First-principles data

formula & symmetry & functional & remark & softest optical mode frequency at q = 0 (negative if unstable) [cm^-1] \\
\hline
tetragonal LaPdSi & I4$_{1}$md, no. 109 & PET-OMAD-S (machine-learned potential) & - & 64.96 \\
AgCoCl3 & Cmc21 & rVV10 & not the ground state & 19.60 \\